First-principles data

optB88-vdW//rev-vdW-DF2 run on cleavage of hydrogen from surface-bound CNH, with CN and H both staying adsorbed, on Ni2Al3(10-11) terminated by aluminum (remark: not checked against measurements) finished: reaction energy (each species adsorbed separately) = -0.30 eV
HSE06-D3(BJ)//r2SCAN+rVV10 run on amorphous Si3N4 surface bearing 4.3 fluorine atoms and 4.3 NH groups per square nanometer, etch step (*N)2(*NH)SiF + H2O(g) → (*N)2SiF(OH)···*NH2 (H2O adding across the Si-N back bond (to *NH)), at the Si that starts bonded to F at 1.59, N at 1.69, N at 1.80 and N at 1.84 Å, 1.16 nm² cell (remark: not checked against measurements; its edge-sharing tetrahedra may be unusually reactive; one patch of a glass that a learned potential made; one site of one small amorphous model; other bonds change too; the surface is metastable, as it has a lower form) finished: reaction energy (from the separated reactants to the product) = -2.40 eV
r2SCAN+rVV10//rev-vdW-DF2 run on reaction Me-amd* → CH3NC(CH3)NCH2* + H* on Ru(10-15) precovered with 23.6 B per nm², 1.35 nm² cell, Me-amd: N,N'-dimethylacetamidinate (remark: not checked against measurements; the surface itself rearranges; the layer rearranges into a higher form than its reference, and a lower one may exist; the search may have missed a lower arrangement of the layer) finished: reaction energy (each species adsorbed separately) = -0.80 eV
rev-vdW-DF2 run on the reaction C2H5* → C2H4* + H* on Si-terminated HfSi(210) (axes b < c < a) (remark: not checked against measurements) finished: reaction energy (each species adsorbed separately) = 0.16 eV
rev-vdW-DF2//r2SCAN+rVV10 run on β-ZrF4(100), ligand transfer F* + Al(CH3)3 → CH3* + AlF(CH3)2, which hands CH3 to a top Zr atom (originally bonded to 6 F; already with 1 CH3 in place of as many F), 1.54 nm² cell (remark: not checked against measurements; the product has a lower form) finished: reaction energy (from the separated reactants to the separated products) = 0.82 eV, desorption energy of the gaseous product = 1.26 eV
rev-vdW-DF2 run on the reaction CH2CHNH2* → CHCHNH2* + H* on Al-terminated NiAl(100) (remark: not checked against measurements) finished: reaction energy (each species adsorbed separately) = -0.22 eV
rev-vdW-DF2//r2SCAN+rVV10 run on Si(110) with a monolayer of H (one on each outermost Si atom), etch step (*Si)Si(OH)3 + H2O(g) → *SiH + Si(OH)4(g) (H2O breaking the last Si-Si back bond; once the site has reacted with 2 H2O), 1.25 nm² cell (remark: not checked against measurements; may include the relief of strain in an etched pit) finished: reaction energy (from the separated reactants to the separated products) = -2.32 eV, reaction energy (from the separated reactants to the adsorbed products, before desorption) = -2.69 eV, desorption energy of the gaseous product = 0.37 eV
optB88-vdW//rev-vdW-DF2 run on H2* dissociation to 2 H* on CH2CHCH2/Ir(211) at a coverage of 1.8 CH2CHCH2/nm², 1.09 nm² cell (remark: not checked against measurements; it may split as it lands) finished: reaction energy (each species adsorbed separately) = -1.30 eV
rev-vdW-DF2 run on CH3NH* → CH3* + NH* on Al/Ru-terminated RuAl(110) (remark: not checked against measurements) finished: reaction energy (each species adsorbed separately) = -0.57 eV
rev-vdW-DF2 run on Mo(NH)I3* → Mo(HI)NI2* on the Mo/N-terminated β-Mo2N(001) surface (remark: this method puts whole depositions too far uphill; the program warned about an electronic state) finished: reaction energy (each species adsorbed separately) = 1.96 eV
r2SCAN+rVV10 run on Ge(001)-(2×1) with all other surface sites capped by H, reaction SnH3* + H* → SnH2* + H2(g) (elimination from an adsorbed fragment; the group's H leaves with the other site's H) at the two atoms of one dimer (Ge-SnH3 and Ge-H), 2.56 nm² cell (remark: not checked against measurements) finished: reaction energy (to the separated products, at the best site found) = 0.81 eV
rev-vdW-DF2 run on reaction Ni(dmap)2* → Ni(dmap)* + dmap* on Ni/Si-terminated NiSi(010) (axes b < a < c), dmap: 1-dimethylamino-2-propoxide (remark: this method puts whole depositions too far uphill) finished: reaction energy (each species adsorbed separately) = -2.15 eV
RPBE//rev-vdW-DF2 run on reaction Mo(Cp)* → Mo(cyclo[CCHCHCHCH])* + H* on Si-terminated Mo5Si3(110) (remark: this method puts whole depositions too far uphill) finished: reaction energy (each species adsorbed separately) = 0.93 eV
RPBE//rev-vdW-DF2 run on *CF2 → *CF + *F over Pt(111) (remark: not checked against measurements) finished: reaction energy (each species adsorbed separately) = 0.04 eV
rev-vdW-DF2 run on surface reaction SiI2CH3_ads → SiICH3_ads + I_ads on C54-type TiSi2(131) terminated by both Si and Ti atoms (axis convention a < b < c) (remark: not checked against measurements) finished: reaction energy (each species adsorbed separately) = -0.23 eV
RPBE//rev-vdW-DF2 run on the reaction Hf(MeCp)* → Hf(cyclo[C(CH2)CHCHCHCH])* + H* on Hf/N-terminated HfN(100) (remark: this method puts whole depositions too far uphill) finished: reaction energy (each species adsorbed separately) = -0.13 eV
rev-vdW-DF2 run on SiCl2(CH3)2(ads) → SiCl2CH3(ads) + CH3(ads) on Ni(111) (remark: not checked against measurements) finished: reaction energy (each species adsorbed separately) = -0.66 eV
rev-vdW-DF2//r2SCAN+rVV10 run on hydroxylated beta-phase Ga2O3(010) carrying 5.8 on-top OH and 5.8 bridging OH per nm², etch step *Ga + *OH + HF(g) + NH3(g) → *Ga-F + H2O(g) + NH3(g) (HF turning OH into H2O, with NH3 as the proton's relay), 1.37 nm² cell (remark: not checked against measurements) finished: reaction energy (from the separated reactants to the separated products) = 0.13 eV, reaction energy (from the separated reactants to the separated products, at the best site found) = -0.38 eV, reaction energy (from the separated reactants to the adsorbed products, before desorption) = -1.92 eV
rev-vdW-DF2 run on CoH(PF3)4* → CoH(PF3)3* + PF3* on Co/Si-terminated CoSi2(110) (remark: this method puts whole depositions too far uphill) finished: reaction energy (each species adsorbed separately) = -2.35 eV
RPBE//rev-vdW-DF2 run on reaction BH3* → BH2* + H* on Rh(111) precovered with 1.3 hfac per nm², 1.57 nm² cell, hfac: hexafluoroacetylacetonate (remark: not checked against measurements) finished: reaction energy (each species adsorbed separately) = -0.10 eV
RPBE//rev-vdW-DF2 run on the reaction CH3CH2I* → CH2CH2I* + H* on Mo(110) precovered with 2.9 (CH3)3CN per nm², 1.75 nm² cell (remark: not checked against measurements; an adsorbed state may be short-lived) finished: reaction energy (each species adsorbed separately) = 0.01 eV
r2SCAN+rVV10 run on bare Ta(110), reaction Me* → CH2* + H* (ligand's decomposition on a metal; following CH4 → Me* + H), 1.23 nm² cell (remark: not checked against measurements) finished: reaction energy = -0.78 eV, reaction energy (to the product, at the best site found) = -1.03 eV
r2SCAN+rVV10 run on otherwise H-terminated Si(001)-(2×1) with rebonded SB steps, reaction Br* + H* → HBr(g) (recombinative desorption) at two neighbouring rebonded atoms at a step's foot (Ge-Br and Ge-H), 4.73 nm² cell (remark: not checked against measurements; a state with two lone dangling bonds may have a lower, spin-polarized form) finished: reaction energy (to the separated products) = 2.56 eV
r2SCAN+rVV10//rev-vdW-DF2 run on reaction SiH2I2* → SiHI2* + H* on Si-terminated PtSi(011) (axes b < a < c) precovered with 3.8 CH2CHCH2 per nm², 1.58 nm² cell (remark: not checked against measurements) finished: reaction energy (each species adsorbed separately) = -0.60 eV